First-principles data

HISS gives the (100) surface of Sr2Ni3 (space group Immm) (4.2 Å film) a work function of 2.72 eV.
r²SCAN+rVV10 predicts that the (100) surface plane of SrRhPdP2 (space group I-4m2, tetragonal) (6.2 Å thick layer) has a work function of 3.73 eV.
DFT-PBEsol gives the (001) surface plane of Mg2Y6C (space group C2/m, monoclinic) (17.1 Å thick layer) a work function of 3.65 eV.
DFT-PBEsol gives the (10-10) surface plane of NbAuSe2 (space group P6_3/mmc, hexagonal) (8.9 Å thick layer) a work function of 4.37 eV.
DFT-r2SCAN gives the (100) surface of TiVW (space group P4/nmm) (9.3 Å film) a work function of 3.81 eV.
MVS predicts that the (001) surface plane of BaPtIn2 (space group Cmcm, orthorhombic) (12.0 Å thick layer) has a work function of 3.83 eV.
WC gives the (100) surface plane of Rh3Sn (space group I4/mmm, tetragonal) (5.9 Å thick layer) a work function of 4.62 eV.
DFT-r2SCAN predicts that a (101)-oriented slab of Mg3Zr4 (≈9-Å-thick layer, film plane {771} in the underlying cubic frame) has a work function of 3.37 eV.
r²SCAN+SOC gives a nanosheet of Zr3TiTe8 (space group R-3m, rhombohedral) (1-layer slab) a work function of 4.96 eV.
DFT (LDA) gives the (100) surface of ZrCo2P2 (space group I4/mmm) (5.5 Å film) a work function of 4.45 eV.
r²SCAN+rVV10 predicts that the (110) surface of Ir5Co4 (space group I4/mmm) (11.0 Å film) (remark: not the ground state) has a work function of 5.00 eV.
DFT-PBEsol gives the (10-10) surface plane of Ni3In (space group P6_3/mmc, hexagonal) (9.1 Å thick layer) a work function of 4.50 eV.
HISS predicts that the (100) surface plane of Cs2RbNbOF5 (space group I4mm, tetragonal) (13.3 Å thick layer) has a work function of 1.56 eV.
DFT-PBEsol gives W substituting for Mo (next to 4 Se and 2 Te) in a sheet of Mo2VSe5Te (1 in 6) (remark: doubtful) a work function of 5.33 eV.
DFT-HSE06 predicts that the (001) surface plane of Ti2Sn (space group Cmcm, orthorhombic) (8.9 Å thick layer) has a work function of 4.22 eV.
DFT-PBEsol predicts that the (100) surface plane of Ir2Rh (space group I4/mmm, tetragonal) (6.7 Å thick layer) has a work function of 4.79 eV.
DFT-PBEsol predicts that the (100) surface plane of Cu2SnTe3 (space group Imm2, orthorhombic) (6.5 Å thick layer) has a work function of 4.73 eV.
DFT-PBEsol predicts that a Li-on-Zn substitution in a sheet of zinc indium selenide (ZnIn2Se4) (1 of 4 replaced) (remark: doubtful) has a work function of 6.57 eV.
DFT-HSE06 predicts that the (100) surface of Pd4Ge (space group Cmmm) (8.0 Å film) has a work function of 4.58 eV.
DFT-r2SCAN predicts that the (11-20) surface plane of ZrNb3Al2C2 (space group P3m1, trigonal) (6.3 Å thick layer) has a work function of 3.30 eV.
DFT-PBEsol predicts that the (010) surface plane of Sc2ZrCoCu2Al3 (space group Amm2, orthorhombic) (17.0 Å thick layer) has a work function of 3.42 eV.
DFT-HSE06 predicts that the (110) surface of Ag4SbSe4 (space group C2/m) (14.7 Å film) has a work function of 5.62 eV.
r²SCAN+D3(BJ) predicts that a sheet of PdSnSe3 (space group P21/m) (1 layer) has a work function of 5.23 eV.
WC gives the (11-20) surface plane of SrCaNi3 (space group P3m1, trigonal) (4.0 Å thick layer) a work function of 2.42 eV.